DFT results

## a-InGaZnO4 model prepared by cooling at 3 K/ps, Zn atom (bonded to 4 O; 2.80 Å from the defect) at an O vacancy (charge +2; the missing O was bonded to 3 In; nearest metals In at 2.2 Å, In at 2.3 Å, In at 2.4 Å, Zn at 2.8 Å and Ga at 3.4 Å)
LAK on r2SCAN geometries results
remark: such values missed their lab check; a learned potential made the glass; includes a lasting rearrangement of the glass
quadrupole coupling C_Q of ⁶⁷Zn: 19.2 MHz